Simulation summary

reaction W((CH3)3CN)* → W(CH3C(CH2)(CH3)N)* + H* on W(110)
functional: r2SCAN+rVV10//rev-vdW-DF2
remark: this method puts whole depositions too far uphill; a bond is so stretched that an adsorbate may be little more than its pieces; a ligand is bound by another atom than usual
surface reaction energy ΔE, each adsorbate in its own cell: -0.30 eV

zinc-blende AlAs (F-43m), interstitial Ni, neutral, 1e20 defects/cm³
functional: PBEsol (partly with r2SCAN force constants) + T-matrix and Boltzmann transport
remark: the same calculation in r2SCAN missed its lab check; rough, as an atom is too loosely held to be harmonic
mean defect-induced phonon scattering rate at 0.5 THz: 0.026 ns⁻¹
mean defect-induced phonon scattering rate at 1 THz: 0.71 ns⁻¹
mean defect-induced phonon scattering rate at 1.5 THz: 45 ns⁻¹
mean defect-induced phonon scattering rate at 2 THz: 75 ns⁻¹
mean defect-induced phonon scattering rate at 3 THz: 68 ns⁻¹
mean defect-induced phonon scattering rate at 4 THz: 75 ns⁻¹

amorphous SiO2 with 4.1 OH per nm², reaction O-H* + MoCl5 → O-MoCl4* + HCl at a full inhibitor layer of phenylphosphonic acid (bound by PhPO3H2 + OH* → PC6H6O3* + H2O; 3.4 per nm²), 1.45 nm² cell
functional: rev-vdW-DF2//r2SCAN+rVV10
remark: not checked against measurements; from a constrained structure, not a true saddle; one patch of a glass that a learned potential made; the slab has a lower form
ΔE$_{TS}$ (vs. separated reactants): 3.93 eV
reaction barrier from the adsorbed state: 4.47 eV
change in transition-state energy due to the inhibitor (inhibited − uninhibited, most favorable site on each): 4.24 eV

tetragonal (P42/nmc) HfO$_2$ doped with Al on 6.25% of the cation sites, with compensating vacancies on 1.56% and uncompensated vacancies on 3.12% of the O sites, cell and ions relaxed to zero stress, single Hf$_{30}$Al$_2$O$_{61}$ SQS cell
functional: HSE06
remark: not checked against measurements; the tetragonal cell is distorted, and is tetragonal only on average
shortest lattice parameter of the pseudocubic cell: 5.049 Å
intermediate pseudo-cubic cell parameter: 5.052 Å
length of the longest pseudocubic cell edge: 5.163 Å

Na$_2$PdH$_2$ (I4/mmm), r2SCAN-relaxed structure
functional: PBEsol + Boltzmann transport with a constant mean free path
remark: not checked against measurements
transverse orbital magnetoresistance ratio averaged over three axes for field times mean free path of 100 T nm: 1.3 %
transverse orbital magnetoresistance ratio averaged over three axes for field times mean free path of 1000 T nm: 63 %
ordinary (orbital) longitudinal magnetoresistance averaged over three axes at a field–mean-free-path product of 100 T nm: 1.2 %
ordinary (orbital) longitudinal magnetoresistance averaged over three axes at a field–mean-free-path product of 1000 T nm: 31 %

acetic acid adsorbed on hydroxylated α-Al2O3(0001), with 15.3 bridging OH per nm², molecular adsorption, coverage 0.73 nm⁻²
functional: rev-vdW-DF2//r2SCAN+rVV10
remark: not checked against measurements
energy of adsorption, negative when adsorption is favorable: -0.97 eV

gaseous NH, name: imidogen
functional: ωB97M-V//ωB97X-D3(BJ)
N 2p character of the excess-electron orbital in the relaxed anion: 94 %
fraction of the relaxed anion's excess-electron orbital outside the occupied free-atom shells: 6 %
rms radius of the anion orbital holding the extra electron after geometry relaxation: 1.4 Å

rutile TiO2 with 1 Zr for Ti in 8 formula units, (101) film clamped to the lattice of MoO2, space group P1, the ideal rutile cell's axes, single domain at 0 K and fixed strain
functional: r2SCAN+rVV10 with PBEsol's Born charges and ε∞
remark: this method missed its lab check; for one orientation of the dopants; the cell is polar, so this may be a frozen ferroelectric's response; undoped rutile TiO2 comes out much too soft
cross-plane relative permittivity ε$_r$ from the D–E chord between ±1 MV/cm: 137
out-of-plane induced polarization at 1 MV/cm (stiffer sense): 11.06 μC/cm²
stored energy density U (E = 1 MV/cm, out of plane, stiffer polarity): 5.31 J/cm³

clean (100) surface of TiN, reaction [C2H5O]* + MoOCl4 → Cl* + [C2H5O]MoOCl3 at a full inhibitor layer of ethanol (bound by EtOH → C2H5O* + ½ H2; 6.7 per nm²), less one molecule per cell,, surface cell area 1.78 nm², p = 10 Pa
functional: transition-state theory on r2SCAN+rVV10
remark: not checked against measurements; no saddle was found; the adsorbed product is only the whole precursor, with a bridging ligand; the products lie above the transition state; with estimated vibrations
log₁₀ of the net reaction rate per surface site (s⁻¹) at 250 °C, side reactions ignored: -8.0
log₁₀ of the net reaction rate per surface site (s⁻¹) at 400 °C, side reactions ignored: -1.7
log₁₀ of the net reaction rate per surface site (s⁻¹) at 550 °C, side reactions ignored: 2.3

substitutional N on the O site in amorphous In-Zn-O (In:Zn = 2:1), In–O bond distances of 2.05, 2.11 and 2.13 Å at this oxygen site before the defect is introduced
functional: HISS
remark: a learned potential made the glass; not checked against measurements, and a related check on crystals missed; one site in one model
reaction energy for filling the oxygen vacancy with ½N$_2$ (charge state 0 → -1, Fermi level at the CBM, negative if favorable): 0.25 eV
reaction energy for filling the oxygen vacancy with ½N$_2$ (charge state +2 → -1, Fermi level at the CBM, negative if favorable): 0.25 eV

gas-phase reaction InH2(NHMe) → InH + MeNH2
functional: r2SCAN-D4//PBE0-D3(BJ)
remark: not checked against measurements
H$_{TS}$ − H$_{reactants}$ at 298 K, single step: 178.2 kJ/mol

manganese segregated at the Cu(111)∥N-terminated wz-AlN(000-1) coincidence interface, one solute per 0.72 nm² of interface, lattice-matched at 13:9 surface cells with a 13.9° twist, mismatch strain of -2.2% and -2.2% taken up by AlN
functional: r2SCAN
remark: not checked against measurements; an idealized interface, with no sites tried inside the AlN; the fracture surfaces are metastable; the conductor would break within itself first; includes a transfer of charge that parted faces wouldn't have
E$_{seg}$^FS, solute from a bulk substitutional site in Cu to the AlN fracture surface (negative = binding): -2.90 eV

gaseous TaCl3(NMe2)⁻, singlet, anion of: trichloro(dimethylamido)tantalum
functional: r2SCAN-D4//ωB97X-D3(BJ)
remark: a ground state's spin is unsure
E$_{el}$(S = 1) − E$_{el}$(S = 0): 0.10 eV

Hf (hafnium) (P6$_3$/mmc), zirconium on a hafnium site at an I2-type (0001) stacking fault
functional: RPBE on r2SCAN geometries
remark: not checked against measurements
segregation energy at the site closest to the fault plane (negative = bound): -0.017 eV

β-ZrF$_4$(100) bearing one additional ZrF$_4$ unit, reaction Zr(NMe2)* + F* + HNMe2(g) → Zr(NMe2)2* + HF(g) at the added Zr atom (originally bonded to 6 F), 1.54 nm² supercell
functional: rev-vdW-DF2//r2SCAN+rVV10
remark: not checked against measurements; a state may be metastable
reaction energy for uptake of the ligand: 0.98 eV

Cl⁺ fragment ion production via e⁻ + IrClBr → IrBr + Cl⁺ + 2e⁻ in the gas phase
functional: CCSD(T)//ωB97X-D3(BJ)
remark: not checked against measurements
thermochemical threshold at 0 K: 16.82 eV